Calculations on the (1 1 0) surface of PdNi2Sn4 in C2/m, monoclinic (7.8 Å film) with r²SCAN+SOC yield a density of states within about 0.2 eV of the Fermi level of 0.582 states/eV per atom. Calculations on Cu3AlS4 in I-42m, tetragonal with r2SCAN yield a density of states within about 0.4 eV of the Fermi level of 0.606 states/eV per atom.